First-principles data

## TiW2ZrSi4 (space group #25)
r2SCAN results
density of states within about 0.2 eV of the Fermi level: 0.384 states/eV per atom

## Ti2Zr2HfN5 (space group #166), +2% [0001] uniaxial strain
LDA (VWN) results
density of states within about 0.2 eV of the Fermi level: 0.362 states/eV per atom

## TiVGe2 (space group Pmm2)
LDA+SOC results
density of states within about 0.2 eV of the Fermi level: 0.685 states/eV per atom
mean Fermi velocity: 3.809 10⁵ m/s

## TaNbP2 (space group P4/mmm)
MS2 results
remark: doubtful
density of states within about 0.2 eV of the Fermi level: 0.733 states/eV per atom
mean Fermi velocity: 6.230 10⁵ m/s

## Hf3Ti3C4 (space group P3m1)
PBEsol results
remark: doubtful
density of states within about 0.2 eV of the Fermi level: 0.279 states/eV per atom

## A15 Zr3Au (space group Pm-3n)
PBEsol results
density of states within about 0.2 eV of the Fermi level: 1.019 states/eV per atom

## WNb4C5 (space group #166)
LAK results
density of states within about 0.2 eV of the Fermi level: 0.423 states/eV per atom

## Fe3Al (space group Fm-3m), on the lattice of Fe3Ga
LDA results
density of states within about 0.2 eV of the Fermi level: 0.906 states/eV per atom
mean Fermi velocity: 2.491 10⁵ m/s
spin polarisation near the Fermi level: -49.78 %
largest spin moment on one atom: 2.397 μB
experiment: unstrained Fe3Al (Fm-3m): ordered moment 1.46 μB (for Fe, Fe II site, average)

## WC-type MoP, -1% (10-10) biaxial strain
PBE results
density of states within about 0.2 eV of the Fermi level: 0.407 states/eV per atom
mean Fermi velocity: 6.016 10⁵ m/s
energy relative to the unstrained cell: 4.395 meV/atom
mean in-plane stress, positive in tension: -4.656 GPa

## WSnPtSe6 (space group #156), pressure: 1 GPa
r²SCAN+rVV10 results
density of states within about 0.2 eV of the Fermi level: 0.175 states/eV per atom

## MnRu3 (space group P4/mmm)
PBEsol results
remark: doubtful
density of states within about 0.2 eV of the Fermi level: 1.250 states/eV per atom
mean Fermi velocity: 4.465 10⁵ m/s
Drude plasma energy (mean over directions): 8.520 eV
Drude plasma energy (in the basal plane): 8.775 eV
Drude plasma energy (along c): 7.986 eV
resistivity times mean free path, ρλ (mean over directions): 4.042 10⁻¹⁶ Ω m²

## In2GeGa2Te5 (space group #160), -0.5% (0001) biaxial strain
PBEsol results
density of states within about 0.2 eV of the Fermi level: 0.405 states/eV per atom
mean in-plane stress, positive in tension: -0.335 GPa

## NiPt3Ge2Si2 (space group #6), +1% (100) biaxial strain
PBEsol results
density of states within about 0.2 eV of the Fermi level: 0.312 states/eV per atom
energy relative to the unstrained cell: 2.073 meV/atom
mean in-plane stress, positive in tension: 2.178 GPa

## EuAl2Si2 (space group P-3m1), +1.5% uniaxial strain along [0001], other dimensions held
PBE results
remark: doubtful
density of states within about 0.2 eV of the Fermi level: 0.619 states/eV per atom
spin polarisation near the Fermi level: 77.39 %

## Co4Ru2MoW (space group #38), +2% (001) biaxial strain
PBEsol results
density of states within about 0.2 eV of the Fermi level: 0.865 states/eV per atom
energy relative to the unstrained cell: 17.65 meV/atom
mean in-plane stress, positive in tension: 11.45 GPa

## CuMgSSe (space group #156)
r2SCAN results
density of states within about 0.2 eV of the Fermi level: 0.534 states/eV per atom
mean Fermi velocity: 3.466 10⁵ m/s

## rock-salt ScSe (space group Fm-3m)
LDA results
density of states within about 0.2 eV of the Fermi level: 0.557 states/eV per atom
mean Fermi velocity: 6.994 10⁵ m/s
shear modulus (Hill average): 49.66 GPa
Young's modulus (Hill average): 127.7 GPa
elastic constant C11: 245.5 GPa
elastic constant C12: 26.06 GPa

## Ni3Pd3FeMn (space group #38)
PBE results
density of states within about 0.2 eV of the Fermi level: 0.701 states/eV per atom
spin polarisation near the Fermi level: -49.59 %
largest spin moment on one atom: 3.678 μB

## Mo
PBEsol results
density of states within about 0.2 eV of the Fermi level: 0.617 states/eV per atom
mean Fermi velocity: 7.951 10⁵ m/s
shear modulus (Hill average): 124.6 GPa
Young's modulus (Hill average): 326.0 GPa
elastic constant C11: 496.4 GPa
elastic constant C12: 177.3 GPa
experiment: shear modulus 123 GPa (bcc), Young's modulus 343 GPa (bcc), C11 460 GPa (bcc, single crystal, 298 K), C12 168 GPa (single crystal, 298 K)

## δ2-MoN, (0001)-plane biaxial strain: +1%, cell clamped out of plane
PBEsol results
density of states within about 0.2 eV of the Fermi level: 0.465 states/eV per atom
mean Fermi velocity: 6.936 10⁵ m/s
energy relative to the unstrained cell: 4.786 meV/atom
mean in-plane stress, positive in tension: 7.953 GPa

## ordered Ti0.2Zr0.8N (space group #71)
r2SCAN results
density of states within about 0.2 eV of the Fermi level: 0.351 states/eV per atom

## Al2NiRu (space group #123), -1.5% (001) biaxial strain
PBEsol results
density of states within about 0.2 eV of the Fermi level: 0.346 states/eV per atom
mean Fermi velocity: 5.410 10⁵ m/s
energy relative to the unstrained cell: 6.159 meV/atom
mean in-plane stress, positive in tension: -5.330 GPa

## AgCsF3 (space group #140), +1.6% (001) biaxial strain
vdW-DF-cx results
density of states within about 0.2 eV of the Fermi level: 0.249 states/eV per atom
energy relative to the unstrained cell: 1.586 meV/atom
mean in-plane stress, positive in tension: 1.052 GPa

## PtCoFe6 (space group #123)
r2SCAN results
density of states within about 0.2 eV of the Fermi level: 0.406 states/eV per atom
spin polarisation near the Fermi level: -37.39 %
largest spin moment on one atom: 2.936 μB

## B2 NiAl (space group Pm-3m)
PW91 results
density of states within about 0.2 eV of the Fermi level: 0.423 states/eV per atom
mean Fermi velocity: 6.946 10⁵ m/s

## ZrGeSi (space group C2/c)
PBE results
density of states within about 0.2 eV of the Fermi level: 0.318 states/eV per atom

## V2Nb2GeSi (space group #99)
PBE results
density of states within about 0.2 eV of the Fermi level: 0.515 states/eV per atom

## Ta2NbCN2 (space group #187), keeping the NbW2CN2 lattice
PBEsol results
density of states within about 0.2 eV of the Fermi level: 0.367 states/eV per atom
Drude plasma energy (mean over directions): 4.129 eV
Drude plasma energy (in the basal plane): 4.769 eV
Drude plasma energy (along c): 2.378 eV
resistivity times mean free path, ρλ (mean over directions): 13.38 10⁻¹⁶ Ω m²
resistivity times mean free path, ρλ (in the basal plane): 10.38 10⁻¹⁶ Ω m²

## GeNiSi (space group F-43m), on the lattice of PtNiSi
PBE results
density of states within about 0.2 eV of the Fermi level: 0.344 states/eV per atom
mean Fermi velocity: 7.733 10⁵ m/s
largest spin moment on one atom: 0.000 μB

## Pd2Pt (space group #164), keeping the PtNi2 lattice
AM05 results
density of states within about 0.2 eV of the Fermi level: 1.401 states/eV per atom
mean Fermi velocity: 4.070 10⁵ m/s

## Fe2BiMnO6 (space group #146)
PBEsol results
remark: not the ground state
density of states within about 0.2 eV of the Fermi level: 0.563 states/eV per atom
spin polarisation near the Fermi level: -88.35 %
largest spin moment on one atom: 3.808 μB

## W3Ta3N4 (space group #99), +1% [110] uniaxial strain
SCAN results
density of states within about 0.2 eV of the Fermi level: 0.283 states/eV per atom